Calculated properties

* plutonium(III) fluoride (P6$_{3}$/mmc, No. 194): PBEsol+SOC highest spin moment of any atom 4.640 μ_B, max. abs. orbital moment on a single atom 2.611 μ_B
* ordered HgGe$_{0.5}$Si$_{0.5}$As$_{2}$ (Fmm2, No. 42): DFT-r2SCAN computed E$_{gap}$ 0.00 eV
* Mg$_{2}$Ge$_{3}$ZnS$_{6}$ (P2/m, No. 10): DFT-PBEsol density of electronic states g(E) within roughly 0.4 eV on either side of the Fermi level 0.057 states/eV per atom
* Lu$_{3}$Sc$_{3}$Al$_{2}$N (Fmm2, No. 42): DFT-PBEsol density of electronic states g(E) within roughly 0.2 eV on either side of the Fermi level 0.811 states/eV per atom
* PbCuSbTe3 (P21/m): DFT-PBEsol (remark: doubtful: the gap is so narrow that the bands may be crossed or inverted) computed E$_{g}$ (direct) 0.584 eV
* Cr$_{5}$W$_{4}$ (P$\bar{3}$m1, No. 164): PET-OMat-S (machine-learned potential) formation energy per atom 0.06 eV per atom
* C$_{14}$H$_{4}$Te$_{12}$ (P$\bar{1}$, No. 2): rVV10 formation energy per atom 0.62 eV per atom
* γ-molybdenum monocarbide: SCAN density of electronic states g(E) within roughly 0.2 eV on either side of the Fermi level 0.196 states/eV per atom, average Fermi velocity 5.829 10⁵ m/s
* NbMoCu$_{2}$Al$_{4}$ (C2, No. 5): DFT-HSE06 (remark: doubtful: it includes the strain energy of another functional's geometry) formation energy per atom -0.18 eV per atom
* hexagonal CeCu₂Al₃ (No. 191): DFT-PBEsol D$_{calc}$ 5.779 g/cm^3, mean NN distance 2.635 Å, unit-cell parameter a 5.341 Å, unit-cell edge length c 4.050 Å, mean distance d$_{avg}$ of the 6 nearest atoms from the Cu site 2.545 Å
* Zr$_{3}$Mo$_{3}$Ge$_{2}$Si (P$\bar{6}$2m, No. 189), on the lattice of Zr3Ru3Ge2Si: DFT-r2SCAN density of electronic states g(E) within roughly 0.2 eV on either side of the Fermi level 0.992 states/eV per atom
* Hf3Mn2Pd (P4/mmm), +1% biaxial strain in the (110) plane: DFT-r2SCAN volume 16.5 A^3/atom